With r²SCAN, we obtain for CuLi2Mg2PdSn2 (P-4m2) a width of hyperbolic range of 0.00 eV and a mean interband ε2 from 800 to 2500 nm of 13.
Calculations on PRuY (P-62m) with r²SCAN yield a width of hyperbolic range of 1.12 eV and a mean interband ε2 from 800 to 2500 nm of 9.7.
With r²SCAN, we obtain for PdPt8In2 (Immm) a width of hyperbolic range of 0.00 eV and a mean interband ε2 from 800 to 2500 nm of 57.
With r²SCAN, we obtain for InNb2Rh3 (P4/mmm) a width of hyperbolic range of 0.00 eV and a mean interband ε2 from 800 to 2500 nm of 36.
Calculations on Ta3W (Immm) with r²SCAN yield a width of hyperbolic range of 0.00 eV and a mean interband ε2 from 800 to 2500 nm of 34.
With r²SCAN, we obtain for CP3Zr5 (P63/mcm) a width of hyperbolic range of 0.00 eV and a mean interband ε2 from 800 to 2500 nm of 38.
Calculations on Y2Pt4Zn3 (Cmce) with r²SCAN yield a width of hyperbolic range of 0.00 eV and a mean interband ε2 from 800 to 2500 nm of 49.
With r2SCAN+rVV10, we obtain for PSb2Sn4 (R-3m) a width of hyperbolic range of 0.00 eV and a mean interband ε2 from 800 to 2500 nm of 70.
Calculations on S3Y4Zn (I4/mmm) with r²SCAN yield a width of hyperbolic range of 0.00 eV and a mean interband ε2 from 800 to 2500 nm of 22.
With r²SCAN, we obtain for YSc2Al2 (P4/mbm) a width of hyperbolic range of 0.00 eV and a mean interband ε2 from 800 to 2500 nm of 37.
With r²SCAN, we obtain for Ba2Cu15Zn2 (R-3m) a width of hyperbolic range of 0.00 eV and a mean interband ε2 from 800 to 2500 nm of 60.
Calculations on AuCaGa2Pd (P4/nmm) with r²SCAN yield a width of hyperbolic range of 0.00 eV and a mean interband ε2 from 800 to 2500 nm of 47.